| Compound | Symmetry | System | observed | Method | Result |
|---|---|---|---|---|---|
| Ba2Sn3O8 | P63mc | - | - | HSE06 hybrid DFT | BTE-calculated κ_latt in the direction of easiest heat flow at 300 K (DFT-HSE06) 3.96 W/(m K) |
| Cu2SnSe2S | Cc, No. 9 | temperature: 300 | - | HSE06 hybrid DFT | BTE-calculated κ_latt in the direction of easiest heat flow at 300 K (DFT-HSE06) 2.56 W/(m K); Tr(κ_L)/3 of the isotope-pure crystal at 300 K from the phonon Boltzmann equation with HSE06 2.44 W/(m K); relative contribution of four-phonon processes to the scattering of heat-carrying modes at 300 K, from the Boltzmann transport equation with HSE06 13.7 %; phonon mean free path at which the normalized cumulative κ_L reaches 0.5 (BTE with HSE06, T = 300 K) 115.7 nm; κ_ph(300 K) along a from HSE06 Boltzmann transport calculations 2.42 W/(m K); HSE06 phonon thermal conductivity in the b direction at 300 K from Boltzmann transport theory 2.38 W/(m K) |
| SnAsN3 | P21, No. 4 | - | - | HSE06 hybrid DFT | BTE-calculated κ_latt in the direction of easiest heat flow at 300 K (DFT-HSE06) 12.12 W/(m K); Δκ_L/κ_L from natural to isotopically pure composition (HSE06, 300 K) 1.1 % |
| ZnGaAsS | R3m, No. 160 | - | - | HSE06 hybrid DFT | BTE-calculated κ_latt in the direction of easiest heat flow at 300 K (DFT-HSE06) 20.16 W/(m K) |
| MgGaTi(PO4)3 | R3c, No. 161 | temperature: 300 | - | HSE06 hybrid DFT | BTE-calculated κ_latt in the direction of easiest heat flow at 300 K (DFT-HSE06) 3.82 W/(m K); Tr(κ_L)/3 of the isotope-pure crystal at 300 K from the phonon Boltzmann equation with HSE06 3.66 W/(m K); relative contribution of four-phonon processes to the scattering of heat-carrying modes at 300 K, from the Boltzmann transport equation with HSE06 10.8 %; phonon mean free path at which the normalized cumulative κ_L reaches 0.5 (BTE with HSE06, T = 300 K) 39.4 nm; κ_ph(300 K) along a from HSE06 Boltzmann transport calculations 3.82 W/(m K); HSE06 phonon thermal conductivity in the b direction at 300 K from Boltzmann transport theory 3.82 W/(m K) |
| gamma-Sr2GeSe4 | - | temperature: 300 | - | HSE06 hybrid DFT | BTE-calculated κ_latt in the direction of easiest heat flow at 300 K (DFT-HSE06) 0.45 W/(m K); Tr(κ_L)/3 of the isotope-pure crystal at 300 K from the phonon Boltzmann equation with HSE06 0.40 W/(m K); relative contribution of four-phonon processes to the scattering of heat-carrying modes at 300 K, from the Boltzmann transport equation with HSE06 25.2 %; phonon mean free path at which the normalized cumulative κ_L reaches 0.5 (BTE with HSE06, T = 300 K) 1.3 nm; κ_ph(300 K) along a from HSE06 Boltzmann transport calculations 0.37 W/(m K); HSE06 phonon thermal conductivity in the b direction at 300 K from Boltzmann transport theory 0.33 W/(m K) |
| Mg5Se4S | Immm | temperature: 300 | - | HSE06 hybrid DFT | BTE-calculated κ_latt in the direction of easiest heat flow at 300 K (DFT-HSE06) 5.75 W/(m K); Tr(κ_L)/3 of the isotope-pure crystal at 300 K from the phonon Boltzmann equation with HSE06 5.23 W/(m K); relative contribution of four-phonon processes to the scattering of heat-carrying modes at 300 K, from the Boltzmann transport equation with HSE06 11.8 %; phonon mean free path at which the normalized cumulative κ_L reaches 0.5 (BTE with HSE06, T = 300 K) 122.9 nm; κ_ph(300 K) along a from HSE06 Boltzmann transport calculations 5.75 W/(m K); HSE06 phonon thermal conductivity in the b direction at 300 K from Boltzmann transport theory 5.02 W/(m K) |
| chalcopyrite AgGaSe2 | - | temperature: 300 | thermal conductivity 1.1 W/(m K) (single crystal, in the basal plane) | HSE06 hybrid DFT | BTE-calculated κ_latt in the direction of easiest heat flow at 300 K (DFT-HSE06) 1.25 W/(m K); Tr(κ_L)/3 of the isotope-pure crystal at 300 K from the phonon Boltzmann equation with HSE06 1.22 W/(m K); relative contribution of four-phonon processes to the scattering of heat-carrying modes at 300 K, from the Boltzmann transport equation with HSE06 26.3 %; phonon mean free path at which the normalized cumulative κ_L reaches 0.5 (BTE with HSE06, T = 300 K) 32.3 nm; κ_ph(300 K) along a from HSE06 Boltzmann transport calculations 1.25 W/(m K); HSE06 phonon thermal conductivity in the b direction at 300 K from Boltzmann transport theory 1.25 W/(m K) |
| ordered ZnGe0.5Si0.5P2 | I-4, No. 82 | temperature: 300 | - | HSE06 hybrid DFT | BTE-calculated κ_latt in the direction of easiest heat flow at 300 K (DFT-HSE06) 30.47 W/(m K); Tr(κ_L)/3 of the isotope-pure crystal at 300 K from the phonon Boltzmann equation with HSE06 31.39 W/(m K); relative contribution of four-phonon processes to the scattering of heat-carrying modes at 300 K, from the Boltzmann transport equation with HSE06 6.0 %; phonon mean free path at which the normalized cumulative κ_L reaches 0.5 (BTE with HSE06, T = 300 K) 654.7 nm; κ_ph(300 K) along a from HSE06 Boltzmann transport calculations 30.47 W/(m K); HSE06 phonon thermal conductivity in the b direction at 300 K from Boltzmann transport theory 30.47 W/(m K) |
| NdZnAsO | P4/nmm, No. 129 | - | - | HSE06 hybrid DFT | BTE-calculated κ_latt in the direction of easiest heat flow at 300 K (DFT-HSE06) 7.89 W/(m K); Δκ_L/κ_L from natural to isotopically pure composition (HSE06, 300 K) 1.3 % |
| Al4GeO8 | C2/m, No. 12 | - | - | HSE06 hybrid DFT | BTE-calculated κ_latt in the direction of easiest heat flow at 300 K (DFT-HSE06) 40.69 W/(m K); Δκ_L/κ_L from natural to isotopically pure composition (HSE06, 300 K) 1.46 % |
| LuAuO2 | R-3m, No. 166 | - | - | HSE06 hybrid DFT | BTE-calculated κ_latt in the direction of easiest heat flow at 300 K (DFT-HSE06) 20.14 W/(m K) |